Simulation summary

compound	method	remark	ΔE_seg (reference: same defect in bulk Al3Sc, negative = segregation favored) [eV]
diffusion of the pair of substitutional Ti and a vacancy on Al sites along the Σ5 (210)[001] symmetric tilt grain boundary in L12 Al3Sc	r2SCAN	not checked against measurements; not relaxed in its magnetic state	-1.21